Simulation summary

According to r2SCAN+rVV10, the (31-1) surface of Zn2Sn2SbAs3 (C2) has a surface formation energy of 0.7 J/m².
At the r²SCAN level, the (0001) surface of Zr5BSb3 (P63/mcm) shows a surface formation energy of 1.4 J/m².
At the r²SCAN level, the (10-11) surface plane of Al3BC (P63/mmc, No. 194) shows a surface formation energy of 1.9 J/m².
According to r²SCAN, the (0001) surface plane of BaSnTeO6 (P312, No. 149) has a surface formation energy of 0.8 J/m².